Within DFT-PBEsol, lead substituting for antimony (6-fold site) in LaSb5O12 [No. 166] (substitution level 1/10) is found to have a ΔE_sub of 4.04 eV.